| Formula | Case | Method | Remark | Apparent activation energy relative to the separated neutral site and gas-phase H2 [eV] | ΔE_FS vs. neutral site + H2(g) [eV] |
|---|---|---|---|---|---|
| normal Si-Si bond near the interface between SiO2 and Si0.5Ge0.5(001) strained to the Si lattice constant | 1.6 Å into the Si0.5Ge0.5 from interface 1, total charge 0, reaction: Si-Si + H2 → Si-H + H-Si | HISS | one path at one site in one model; not checked against measurements | 2.68 | 0.77 |